[SevenNet-l3i5+D3(BJ) (machine-learned potential)] Nb1 O6 Rb2 Ta1 (space group I4mm, no. 107): heat of formation = -2.5 eV per atom
[PET-OMat-S (machine-learned potential)] monoclinic HfO2 (space group P21/c), (001) surface, 7.8 Å film: γ_surf = 1.3 J/m2